formula & symmetry & theory & remark & enthalpy of mixing ΔH$_{mix}$ from the Pmma end members CaCu$_2$In and BaCu$_2$In [meV/atom] \\
\hline
BaCaCu$_4$In$_2$ intermetallic & Pmm2, #25 & DFT-LDA & doubtful: it includes the strain energy of another functional's geometry & 38.17 \\